[DFT-PBEsol] CuZnGe [No. 216], on the lattice of AuZnGe: resistivity at 300 K = 15.5 μΩ cm
[DFT-PBEsol] HfZrInAl [No. 99], on the lattice of HfTiInAl: resistivity at 300 K = 18.1 μΩ cm